Computed values

According to r²SCAN+rVV10 shifted to the HSE06 gap, Rb2TiSb2Se6 [C2/m] has a refractive index n (λ → ∞) of 3.64, a high-frequency dielectric constant of 13.2, a n(589 nm) of 1.97, a zero-frequency electronic birefringence Δn(0) of 1.480, a 589 nm birefringence of 1.286 and an E_onset (direct absorption, α = 1/μm) of 1.07 eV.
According to r²SCAN shifted to the HSE06 gap, Ca2TiGeO6 [P4/mmm] has a refractive index n (λ → ∞) of 2.06, a high-frequency dielectric constant of 4.23, a n(589 nm) of 2.11, a zero-frequency electronic birefringence Δn(0) of 0.004, a 589 nm birefringence of 0.004 and a V_d of 29.
At the r²SCAN+rVV10 shifted to the HSE06 gap level, C6H26As2Mn3N8S6 [P-1] shows a refractive index n (λ → ∞) of 1.96, a high-frequency dielectric constant of 3.84, a n(589 nm) of 2.02, a zero-frequency electronic birefringence Δn(0) of 0.128, a 589 nm birefringence of 0.150 and a V_d of 20.
At the r²SCAN+rVV10 shifted to the HSE06 gap level, C9H16BNS [Cc] shows a refractive index n (λ → ∞) of 1.72, a high-frequency dielectric constant of 2.97, a n(589 nm) of 1.76, a zero-frequency electronic birefringence Δn(0) of 0.138, a 589 nm birefringence of 0.162 and a V_d of 24.
At the r²SCAN+rVV10 shifted to the HSE06 gap level, CsTlTe [C2/m] shows a refractive index n (λ → ∞) of 2.52, a high-frequency dielectric constant of 6.34, a n(589 nm) of 3.05, a zero-frequency electronic birefringence Δn(0) of 0.107, a 589 nm birefringence of 0.437 and an E_onset (direct absorption, α = 1/μm) of 1.92 eV.
At the r²SCAN+rVV10 shifted to the HSE06 gap level, Y4MnSe7 [Cm] shows a refractive index n (λ → ∞) of 2.70, a high-frequency dielectric constant of 7.31, a n(589 nm) of 2.98, a zero-frequency electronic birefringence Δn(0) of 0.077, a 589 nm birefringence of 0.133 and an E_onset (direct absorption, α = 1/μm) of 2.14 eV.
At the r²SCAN shifted to the HSE06 gap level, K2Cu5(OH)4Cl8·2H2O [Pc] shows a refractive index n (λ → ∞) of 1.75, a high-frequency dielectric constant of 3.07, a n(589 nm) of 1.80, a zero-frequency electronic birefringence Δn(0) of 0.105, a 589 nm birefringence of 0.127 and a V_d of 16.
At the r²SCAN+U shifted to the HSE06 gap level, VMoO5 [Cm] shows a refractive index n (λ → ∞) of 2.43, a high-frequency dielectric constant of 5.90, a n(589 nm) of 2.74, a zero-frequency electronic birefringence Δn(0) of 0.297, a 589 nm birefringence of 0.625 and an E_onset (direct absorption, α = 1/μm) of 2.46 eV.
According to r²SCAN shifted to the HSE06 gap with spin–orbit coupling, BiCuPtSe3 [P212121] has a refractive index n (λ → ∞) of 4.56, a high-frequency dielectric constant of 20.8, a n(589 nm) of 4.19, a zero-frequency electronic birefringence Δn(0) of 0.422, a 589 nm birefringence of 0.130 and an E_onset (direct absorption, α = 1/μm) of 0.85 eV.
At the r²SCAN shifted to the HSE06 gap level, LiSnSbS4 [Imma] shows a refractive index n (λ → ∞) of 2.84, a high-frequency dielectric constant of 8.07, a n(589 nm) of 2.68, a zero-frequency electronic birefringence Δn(0) of 0.020, a 589 nm birefringence of 0.280 and an E_onset (direct absorption, α = 1/μm) of 1.64 eV.
At the r²SCAN shifted to the HSE06 gap level, MgInGaS4 [Imma] shows a refractive index n (λ → ∞) of 2.47, a high-frequency dielectric constant of 6.12, a n(589 nm) of 2.70, a zero-frequency electronic birefringence Δn(0) of 0.014, a 589 nm birefringence of 0.072 and an E_onset (direct absorption, α = 1/μm) of 2.06 eV.
According to r²SCAN shifted to the HSE06 gap, RbTlMgF4 [I4mm] has a refractive index n (λ → ∞) of 1.65, a high-frequency dielectric constant of 2.71, a n(589 nm) of 1.67, a zero-frequency electronic birefringence Δn(0) of 0.025, a 589 nm birefringence of 0.031 and a V_d of 37.